Formula & Symmetry & Case & Method & Remark & Result & experiment \\
\hline
NiSi & Pmmn & (110) surface, 4.4 Å film & r²SCAN & doubtful & density of states within about 0.2 eV of the Fermi level 0.325 states/eV per atom & - \\
Rb4Au7Sn2 & R-3m & - & GGA-PBE & - & density of states within about 0.4 eV of the Fermi level 0.265 states/eV per atom & - \\
Mg2SnGeO4 & Pm, no. 6 & - & GGA-PBE & - & hole mass (harmonic mean over directions) 1.153 m_e; highest zone-centre vibration of the computed cell 603.5 cm⁻¹ & - \\
Sc3InGa2N6 & C2, no. 5 & - & PET-OMat-S+D3(BJ) (machine-learned potential) & - & volume 11.0 Å³/atom & - \\
Ni2GaAs & Pmn21 & (100) surface, 5.2 Å film & GGA-PBE & - & work function 4.65 eV & - \\
β-gallium sesquioxide (110) surface & - & 9.0 Å film & PBE0@PBE & doubtful: the cells may differ in a second way, such as a distortion that only some of them made, so their differences needn't come from the stated change & ionization energy 8.60 eV & - \\
RhNiAl2 & P4/mmm & (110) surface, 8.3 Å film & SevenNet-l3i5 (machine-learned potential) & - & surface energy 1.53 J/m2 & - \\
rhombohedral diantimony triselenide & - & 2D form, 2 layers & LDA & - & calculated smallest direct gap 0.328 eV & bulk Sb2Se3 (phase not stated): smallest direct gap = 1.17 eV (polycrystal, stoichiometric) \\
titanium(III) nitride (TiN) & - & (001)-oriented surface, 8.4 Å film & AM05 & - & work function 2.61 eV & TiN (Fm-3m): work function = 3.9 eV (device electrode) \\
Ga4TeSe3 & P3m1, no. 156 & - & PBE+D3(BJ) & - & lattice constant a 3.853 Å; lattice constant c 16.22 Å & - \\
ferroelectric lithium metatantalate & - & - & GGA-PBEsol & - & formation energy -2.79 eV/atom & formation enthalpy = -1419.2 kJ/mol (hexagonal, 298 K) \\
InAsS4 & P2/m, no. 10 & - & PBE+D3(BJ) & - & mean spacing of the layers 5.565 Å & - \\
Zn5STe4 & R3m, no. 160 & substitutional antimony impurity at the zinc site (site 2 of 5), 1 in 20 & GGA-PBEsol & - & substitution energy 1.92 eV & - \\
ThCu2Si2 & P4/nmm & (100) surface, 6.1 Å film & r²SCAN+SOC & - & work function 4.07 eV & - \\
NaCl-type stannous selenide & - & neutral hydrogen at an interstitial site, 32-atom cell & GGA-PBEsol & - & largest shift of a host atom 0.287 Å & - \\
MnCo2Pd (110) surface & P4mm, no. 99 & 3.9 Å film & GGA-PBE & - & mean distance to the nearest neighbour 2.406 Å; distance between the film's outermost nuclei 2.062 Å; shortest distance between two atoms 2.253 Å & - \\